one Cl2 molecule on free-standing nanoporous graphene (one C6 ring removed, 6 pore-edge C atoms replaced by N) was studied in transition-state theory on HSE06-D3(BJ) on r²SCAN+rVV10 geometries (remark: not checked against measurements; rough, by a factor of ten or more; no tunnelling), where its base-10 logarithm of the membrane-crossing rate per opening in s⁻¹ from the gas phase at 1 bar and 25 °C equals -9.1 and its base-10 logarithm of the membrane-crossing rate per opening in s⁻¹ from the gas phase at 1 bar and 400 °C equals -1.3.

Within r²SCAN, In2O3 (Ia-3) doped on O sites at an atomic ratio F/(F + O) = 4.17% (1.9×10²¹ cm⁻³) (periodically repeated neutral dopants, lattice constants fixed at the undoped r2SCAN values, no SOC) (remark: not checked against measurements) is found to have an electron Fermi energy (EF − Ec) with the donors replaced by host atoms and their electrons compensated by jellium of 1.702 eV.

Within r²SCAN, interstitial F in WN (space group Pm-3m) (most stable site, F takes a site of N and pushes that atom out, F next to 4 W and 1 N, host N displaced off the lattice sites) (remark: rough, from a coarse k-mesh) is found to have a V_rel of 7.1 Å3.

The ligand transfer Cl* + HCOOH → HCOO* + HCl, which hands HCOO to a top Cu atom (originally bonded to 4 Cl) on (001) facet of CuCl2 (periodic surface cell, 1.67 nm² in area) was studied in r²SCAN+rVV10 (remark: not checked against measurements; a lower magnetic state may exist), where its energy of adsorption before the reaction step (negative if bound) equals -0.23 eV, its reaction energy from the separated reactants to the separated products equals 0.66 eV, its reaction energy before product desorption, relative to the separated reactants equals 0.46 eV and its desorption energy of the volatile product equals 0.20 eV.

Within RPBE//rev-vdW-DF2, CH3C(O)CHCCH2(ads) on IrAl(110) with Al/Ir termination (remark: the same calculation in rev-vdW-DF2 missed its lab check on binding energies) is found to have a free energy of adsorption with harmonic vibrational contributions at 200 °C and 10 Pa of -0.04 eV, a free energy of adsorption with harmonic vibrational contributions at 300 °C and 10 Pa of 0.28 eV and a free energy of adsorption with harmonic vibrational contributions at 400 °C and 10 Pa of 0.59 eV.

Within optB88-vdW//rev-vdW-DF2, CH3C adsorbed on Ni-terminated δ-Ni2Si(100) (axes b < a < c) (slab area 1.05 × 10⁻¹⁴ cm² per cell) (remark: not checked against measurements; the surface itself rearranges) is found to have an adsorbate formation energy averaged over the layer, 7.6 nm⁻², with chemical potentials set by CH4(g) and H2(g) of 2.40 eV and an adsorbate formation energy averaged over the layer, 10.5 nm⁻², with chemical potentials set by CH4(g) and H2(g) of 2.78 eV.

Within rev-vdW-DF2//r²SCAN+rVV10, the reaction O-H* + Hf(OtBu)4 → O-Hf(OtBu)3* + tBuOH (Hf(OtBu)4 = tetrakis(tert-butoxo)hafnium) at a full inhibitor layer of butanethiol (bound by BuSH + OH* → C4H9S* + H2O; 3.3 per nm²) on amorphous HfO2 with 6.7 OH/nm² (1.19 nm² of surface per supercell) (remark: not checked against measurements; a surface atom is drawn up, over an unknown barrier; an unconfirmed saddle; crowded by its periodic images; one patch of a glass that a learned potential made) is found to have an energy barrier with respect to the adsorbed state of 1.78 eV.

Within LAK ΔSCF on r²SCAN geometries, a Ga atom (neighbours O at 1.84, 1.85 and 1.89 Å; H at 1.59 Å; nearest metal In at 2.99 Å; 1.59 Å from the defect) at an O vacancy holding one H (charge +1; as H on metal; the missing O was bonded to 3 In and 1 Ga; nearest metals Ga at 1.8 Å, In at 2.3 Å, In at 2.4 Å, In at 2.8 Å and In at 3.7 Å) in amorphous In-Ga mixed oxide with a molar In-to-Ga ratio of 3:1 (remark: not checked against measurements; a learned potential made the glass; without the cell's charged background, about 0.2 eV higher per unit of positive charge) is found to have an EB(Ga 2p) − ⟨EB(Ga 2p, defect-free film)⟩ of 0.31 eV.

interstitial hydrogen just below the aluminum-terminated (001) surface of θ-phase CuAl2 (H coverage 9.6 atoms/nm² (7 per cell), most weakly bound atom at its most stable site 2.15–5 Å below the surface, the rest staying adsorbed) was studied in r²SCAN+rVV10 on rescaled rev-vdW-DF2 geometries (remark: the same calculation in rev-vdW-DF2 missed its lab check on pure metals), where its energy relative to adsorbed H equals 0.47 eV.

the reactant complex of the gas-phase silylation MoI4 + SiH4 → Mo(SiH3)I3 + HI (triplet) was studied in ωB97M-V//ωB97X-D3(BJ) (remark: not checked against measurements), where its 298 K enthalpy referenced to the isolated reactants equals -4.8 kJ/mol.

The reaction Ge-O + H2 → Ge-H + H-O of one molecule with one Ge-O bond in GeO2 glass (for one representative 1.75 Å Ge–O bond, attacked Ge coordinated by 4 O, leaving O by 2 Ge, Ge–O–Ge angle 132°) was studied in r²SCAN+rVV10 (remark: a learned potential made the glass), where its zero-point vibrational energy correction for the pre-reactive complex with respect to the separated molecule and glass equals 0.04 eV.

interstitial H in amorphous Ga-Zn oxide (Ga:Zn = 1:5) (charge -1, as a hydroxyl whose O is bonded to Zn at 2.02 Å, Zn at 2.06 Å, Zn at 2.07 Å, with the next O 1.5 Å from H) was studied in r²SCAN (remark: a learned potential made the glass; this method's wavenumbers just missed their lab check), where its harmonic vibrational frequency of the O-H stretch equals 2679 1/cm, its oxygen–hydrogen bond length equals 1.017 angstrom and its QB(H) equals 0.64 e.